## Sr2IrAl2 [#166]
DFT (r2SCAN) results
magnetization M: 0.1 μB/atom

## Ni3(O2)4 [#148]
r²SCAN+U results
magnetization M: 0.1 μB/atom

## Rb2MnSnCl6 [#225]
r²SCAN+U+rVV10 results
magnetization M: 0.0 μB/atom

## Na3CdF6 [#148]
DFT (r2SCAN) results
magnetization M: 0.1 μB/atom